Simulation summary

Formula	Space group	Case	Method	Remark	Result	measured
In2GaAlN4	P-42m, #111	-2% (001) biaxial strain	r2SCAN	-	volume 12.9 Å³/atom	-
Na2TlInI4	P2/m, #10	-	revM06	-	calculated smallest direct gap 4.520 eV	-
YScSe2	R-3m, #166	-	r2SCAN	-	density of states within about 0.2 eV of the Fermi level 0.567 states/eV per atom; mean Fermi velocity 6.176 10⁵ m/s; Drude plasma energy (mean over directions) 5.724 eV; Drude plasma energy (in the basal plane) 5.695 eV; Drude plasma energy (along c) 5.781 eV; resistivity times mean free path, ρλ (mean over directions) 11.10 10⁻¹⁶ Ω m²	-
HgInAsSe	R3m, #160	-	PBEsol	-	volume 28.6 Å³/atom	-
Co4Al3Sn	P4/mmm	-	PBEsol	without LO-TO splitting	highest zone-center phonon 406 cm-1	-
TiPt2Se5Te	Cm, #8	-	r2SCAN+D3(BJ)	-	volume 23.2 Å³/atom	-
SrIn5	P6/mmm, #191	-	PBEsol	-	resistivity at 300 K 31.8 μΩ cm	-
V2Ga	I4/mmm, #139	-	r2SCAN	doubtful	Drude plasma energy (along c) 2.116 eV; resistivity times mean free path, ρλ (along c) 39.90 10⁻¹⁶ Ω m²	-
magnesium orthosilicate	I-42d, #122	-	r2SCAN+D3(BJ)-ATM	-	mean electronic relative permittivity 2.671; long-wavelength refractive index (mean over directions) 1.634; birefringence (extraordinary less ordinary index) -0.013	Mg2SiO4 (forsterite, Pnma): size of the birefringence 0.035 (at 589 nm); Mg2SiO4 (olivine): refractive index 1.651 (at 589 nm, mean index)
HgP2	Pna2_1, #33	+1.5% axial strain along [001] at fixed cross-section	r2SCAN	without LO-TO splitting	highest zone-center phonon 456 cm-1	-
MgSn2Se2Te	P3m1	-	PBEsol	-	formation energy -0.59 eV/atom	-
CdGa4Bi4Te	R3m, #160	+3% (11-20) biaxial strain	PET-OMat-S+D3(BJ) (machine-learned potential)	-	energy relative to the unstrained cell 13.63 meV/atom; mean in-plane stress, positive in tension 2.139 GPa	-
half-Heusler TiPtGe	-	pressurized to 6 GPa	PET-OMat-S (machine-learned potential)	-	volume 17.3 Å³/atom	-
CdGaAlSSe3	P1, #1	-2% (001) biaxial strain	HSE06	without LO-TO splitting	highest zone-center phonon 424 cm-1	-
LaZnSi	P6_3/mmc, #194	-	TM	-	volume 21.9 Å³/atom	-
Ir2CoAl4	R-3m, #166	-	PBEsol+DMFT	-	largest lasting moment of a d shell in the paramagnet 0.238 μB; largest instantaneous moment of a d shell 1.363 μB; mass enhancement of the quasiparticles 1.206	-
NbMoVCrC2	P4mm, #99	-	MACE-MPA-0 (machine-learned potential)	-	formation energy -0.26 eV/atom	-
NaCdAsO4	I-4	-	r2SCAN	without LO-TO splitting	highest zone-center phonon 829 cm-1	-
MoIr5	Cmmm, #65	pressurized to 16 GPa	PET-OMat-S (machine-learned potential)	without LO-TO splitting	highest zone-center phonon 251 cm-1	-
ordered Ba0.8Sr0.2O	I4/m, #87	[110], [001] shear strain component = +2.25%	HSE06	-	calculated band gap 3.49 eV	-
beta-tungsten	-	+1.5% biaxial (001) strain at constant perpendicular cell length	r2SCAN	-	mean distance to the nearest neighbour 2.622 Å; shortest distance from W to its first shell of neighbours 2.527 Å; longest distance from W to its first shell of neighbours 3.133 Å	-
InMnSn	P4/nmm, #129	-	AM05	-	magnetic moment 0.95 μB/atom	-
MnFe2ZnN	P4/mmm, #123	-	r2SCAN+rVV10	-	density of states within about 0.2 eV of the Fermi level 0.469 states/eV per atom; spin polarisation near the Fermi level -66.07 %; largest spin moment on one atom 3.198 μB	-
Ir2PtCu2Al3	Cmm2, #35	-	HSE12s	-	calculated band gap 0.00 eV	-